DFT results

1. In₂GaAs₃ [P3m1, no. 156]: DFT (r2SCAN) volumetric mass density 5.45 g/cc, energy above the convex hull of competing phases 29 meV atom⁻¹, cohesive energy 3.09 eV/atom
2. NdZnAsO [R-3m]: DFT (r2SCAN) volumetric mass density 6.65 g/cc, energy above the convex hull of competing phases 11 meV atom⁻¹
3. Zr₂Ti₃Si₄ [P4₁2₁2, no. 92]: DFT (r2SCAN) E_form -0.96 eV/atom
4. Sc2Zr5S13 [P-1]: r2SCAN+rVV10 E_form -1.88 eV/atom
5. KBiO(SO4) [I-4]: hybrid DFT (HSE06) calculated E_g 3.59 eV
6. AcAl₄ [I4/mmm, no. 139]: DFT (PBEsol) bulk modulus B 70 GPa
7. LiFe₂InGa₂O₈ [P2/m, no. 10]: r2SCAN+U volumetric mass density 5.21 g/cc
8. Sc₂Hf₈Sn₂N₉ [R3̄m, no. 166]: DFT (r2SCAN) net magnetization 0.00 μ_B/atom
9. CuHgBeAlTe₄ [I4̄, no. 82], Cu-site vacancy: a hydrogen-like model (on r2SCAN's band mass) (remark: a hydrogen-like estimate) acceptor energy level E_A measured from the top of the valence band 0.04 eV, energy separation between the deepest defect level and the nearest band edge 0.04 eV
10. Sc₈InSe₆S₆ [C2/m, no. 12]: DFT (r2SCAN) net magnetization 0.00 μ_B/atom
11. Ni₂IrGa₃ [P3̄m1, no. 164]: DFT (r2SCAN) net magnetization 0.00 μ_B/atom
12. In3Se2S [Pnnm]: r2SCAN+rVV10 calculated E_g 1.01 eV
13. SrLa₂W₂ReN₉ [P1̄, no. 2]: DFT (r2SCAN) volume 17.7 Å³/atom
14. K₃Pt₁₀Si₅ [R32, no. 155]: DFT (r2SCAN) net magnetization 0.00 μ_B/atom
15. Zn₂Al(103) [I4/mmm, no. 139], slab: large: BEEF-vdW, on RPBE's structures (remark: relaxed again to a volume 8% larger than its try's) ΔE_ads of Cl* (DFT, BEEF-vdW) -1.31 eV, ΔE_OH* (BEEF-vdW) -1.03 eV, ΔE_Cl* − ΔE_OH* (BEEF-vdW) -0.28 eV
16. CaCu₂SiS₄ [I4̄2m, no. 121]: r2SCAN+rVV10 volumetric mass density 3.49 g/cc, energy above the convex hull of competing phases 44 meV atom⁻¹, cohesive energy 4.45 eV/atom
17. HgBeTe2 [I-42d]: DD-r2SCANH with spin-orbit coupling energy by which the lowest direct gap exceeds the band gap with the DD-r2SCANH functional 0.00 eV
18. RbLa2InO5 [Pnma], ion: O, by: vacancy, directions: 1: r2SCAN (on a learned potential's structures, which DFT didn't relax again where its forces were small, with any size correction from that potential's own relaxations) V_O hopping barrier E_mig for the easiest percolating pathway 0.36 eV
19. Ba₁₀CuB₅N₁₂ [Imma, no. 74], neutral Ba-site vacancy, at the Ba-rich extreme: r2SCAN+rVV10 E_f 1.77 eV
20. CsRb(SH)(SeH) [P2₁, no. 4]: the Wannier-Mott model (on r2SCAN's masses and permittivity) excitonic binding energy E_B from the Mott–Wannier model 0.468 eV, Wannier-Mott exciton radius 5.3 angstrom
21. Tl3Sc5O12 [R3]: DFT (r2SCAN) volume 13.0 Å³/atom
22. Sc₃Mg₂Zr₂Nb₄Al₉ [R3m, no. 160]: DFT (r2SCAN) E_form -0.39 eV/atom
23. Na4Al3Ge20 [Pm-3n]: r2SCAN+rVV10 net magnetization 0.00 μ_B/atom
24. CuAuGa₂S₄ [I4̄, no. 82]: hybrid DFT (HSE06) calculated E_g 1.63 eV